First-principles data

According to MS1, C4N5Se3 (P-1) (biaxial ε∥ = +2%, (001) plane) (remark: doubtful: the average over energy may be far from the value at the Fermi level itself, and can even change the other way) has a density of states within about 0.4 eV of the Fermi level of 0.194 states/eV per atom. According to hybrid DFT (HSE06), FePtNi14 (Amm2) (biaxial ε∥ = -0.75%, (100) plane) has a density of states within about 0.4 eV of the Fermi level of 0.276 states/eV per atom, a spin polarisation near the Fermi level of -18.95 % and a largest spin moment on one atom of 3.334 μB. According to DFT (r2SCAN), Zr4Co3NiSi4 (Pm) (+2.25% shear strain between [010] and [001]) has a density of states within about 0.4 eV of the Fermi level of 0.652 states/eV per atom, an energy relative to the unstrained cell of 2.974 meV/atom and a shear stress of 2.873 GPa. According to DFT-LDA, Ti2CN (P-3m1) has a density of states within about 0.4 eV of the Fermi level of 0.332 states/eV per atom. At the AM05 level, Y6As2SbBi3 (C2/m) (-4.5% strain applied along the [100] axis) shows a density of states within about 0.4 eV of the Fermi level of 0.178 states/eV per atom. According to DFT (PBEsol), Ta2IrNi8 (C2/m) (biaxial ε∥ = +1.5%, (001) plane) has a density of states within about 0.4 eV of the Fermi level of 1.030 states/eV per atom, an energy relative to the unstrained cell of 6.256 meV/atom and a mean in-plane stress, positive in tension of 5.460 GPa. At the mBEEF level, RuAlC (P21/m) shows a density of states within about 0.4 eV of the Fermi level of 0.316 states/eV per atom. At the DFT (PBEsol) level, ordered Ba0.75Ca0.25TaIr (I4mm) (+2.4% strain along [100], no Poisson relaxation) shows a density of states within about 0.4 eV of the Fermi level of 0.840 states/eV per atom, an energy relative to the unstrained cell of 6.552 meV/atom and a uniaxial stress, positive in tension of 3.407 GPa.